DFT results

crystal, symmetry, method, result
CuIrB, Fdd2, r²SCAN, stiffness coefficient c44 42.5 GPa; stiffness coefficient c55 115 GPa; stiffness coefficient c66 67.6 GPa
AlPtRuSc, Pmmm, r²SCAN, stiffness coefficient c11 270 GPa; stiffness coefficient c12 129 GPa; stiffness coefficient c13 139 GPa; stiffness coefficient c22 289 GPa; stiffness coefficient c23 129 GPa; stiffness coefficient c33 305 GPa
InBiCa2O6, R-3, r²SCAN, stiffness coefficient c15 -1.6 GPa
Ni6MgAs4, P-6m2, r²SCAN, stiffness coefficient c11 216 GPa; stiffness coefficient c12 134 GPa; stiffness coefficient c13 114 GPa; stiffness coefficient c33 212 GPa; stiffness coefficient c44 29.2 GPa
Pd2RbF5, Imma, r²SCAN, stiffness coefficient c11 53.0 GPa; stiffness coefficient c12 27.0 GPa; stiffness coefficient c13 24.4 GPa; stiffness coefficient c22 82.3 GPa; stiffness coefficient c23 26.6 GPa; stiffness coefficient c33 57.6 GPa
Bi4Pt3, C2/m, r2SCAN+rVV10, stiffness coefficient c11 142 GPa; stiffness coefficient c12 70.5 GPa; stiffness coefficient c13 59.4 GPa; stiffness coefficient c22 142 GPa; stiffness coefficient c23 76.5 GPa; stiffness coefficient c33 116 GPa
Ga2InRh, Cmcm, r²SCAN, stiffness coefficient c44 30.1 GPa; stiffness coefficient c55 74.9 GPa; stiffness coefficient c66 58.0 GPa
barbosalite (Fe3P2O10H2), -, r2SCAN+U, stiffness coefficient c46 -1.6 GPa
NaYCO3F2, Pnma, r²SCAN, stiffness coefficient c44 16.5 GPa; stiffness coefficient c55 34.8 GPa; stiffness coefficient c66 7.1 GPa
bcc Hg, -, r²SCAN, stiffness coefficient c11 21.1 GPa; stiffness coefficient c12 17.5 GPa; stiffness coefficient c44 4.7 GPa
GaAgLa, P-6m2, r²SCAN, stiffness coefficient c11 133 GPa; stiffness coefficient c12 52.4 GPa; stiffness coefficient c13 44.3 GPa; stiffness coefficient c33 69.5 GPa; stiffness coefficient c44 18.0 GPa
BaMgAgGa2, Imm2, r²SCAN, stiffness coefficient c44 30.8 GPa; stiffness coefficient c55 30.9 GPa; stiffness coefficient c66 17.5 GPa
Ca2NiPdSn4, Amm2, r²SCAN, stiffness coefficient c11 103 GPa; stiffness coefficient c12 71.5 GPa; stiffness coefficient c13 35.6 GPa; stiffness coefficient c22 125 GPa; stiffness coefficient c23 40.4 GPa; stiffness coefficient c33 84.3 GPa
GaAg2Te3, Cc, r2SCAN+rVV10, stiffness coefficient c11 65.8 GPa; stiffness coefficient c12 42.4 GPa; stiffness coefficient c13 40.1 GPa; stiffness coefficient c22 71.1 GPa; stiffness coefficient c23 37.9 GPa; stiffness coefficient c33 68.2 GPa
AlGa5Sc4, P4/m, r²SCAN, stiffness coefficient c11 156 GPa; stiffness coefficient c12 55.3 GPa; stiffness coefficient c13 57.9 GPa; stiffness coefficient c33 153 GPa; stiffness coefficient c44 81.0 GPa; stiffness coefficient c66 49.0 GPa
RuCaF5, P21/c, r²SCAN, stiffness coefficient c44 27.5 GPa; stiffness coefficient c55 20.9 GPa; stiffness coefficient c66 67.4 GPa; stiffness coefficient c15 7.7 GPa; stiffness coefficient c25 10.8 GPa; stiffness coefficient c35 -11.3 GPa
TiZrCa2N4, P2/m, r²SCAN, stiffness coefficient c46 2.5 GPa
Sn2Ag2YLa, P3m1, r²SCAN, stiffness coefficient c11 140 GPa; stiffness coefficient c12 62.2 GPa; stiffness coefficient c13 42.0 GPa; stiffness coefficient c33 95.4 GPa; stiffness coefficient c44 48.2 GPa; stiffness coefficient c14 2.4 GPa
C6H6CdN10O2S, P-1, r2SCAN+rVV10, stiffness coefficient c24 -0.9 GPa; stiffness coefficient c25 -2.6 GPa; stiffness coefficient c26 -1.5 GPa; stiffness coefficient c34 1.0 GPa; stiffness coefficient c35 -0.8 GPa; stiffness coefficient c36 -3.2 GPa
ReH7C2O5, P-1, r2SCAN+rVV10, stiffness coefficient c11 46.4 GPa; stiffness coefficient c12 12.8 GPa; stiffness coefficient c13 9.7 GPa; stiffness coefficient c22 34.2 GPa; stiffness coefficient c23 11.9 GPa; stiffness coefficient c33 30.2 GPa
Ga2Te2S, Imm2, r2SCAN+rVV10, stiffness coefficient c11 78.4 GPa; stiffness coefficient c12 5.5 GPa; stiffness coefficient c13 17.1 GPa; stiffness coefficient c22 97.8 GPa; stiffness coefficient c23 18.2 GPa; stiffness coefficient c33 35.6 GPa
Cs2HgCl4, Pnma, r2SCAN+rVV10, stiffness coefficient c11 37.8 GPa; stiffness coefficient c12 9.4 GPa; stiffness coefficient c13 7.7 GPa; stiffness coefficient c22 22.5 GPa; stiffness coefficient c23 9.3 GPa; stiffness coefficient c33 14.9 GPa
CrInTe4, C2/m, r2SCAN+rVV10, stiffness coefficient c44 27.9 GPa; stiffness coefficient c55 22.9 GPa; stiffness coefficient c66 4.8 GPa; stiffness coefficient c15 -10.2 GPa; stiffness coefficient c25 6.4 GPa; stiffness coefficient c35 -7.4 GPa
Ti5Bi, Cmmm, r²SCAN, stiffness coefficient c44 65.8 GPa; stiffness coefficient c55 109 GPa; stiffness coefficient c66 53.2 GPa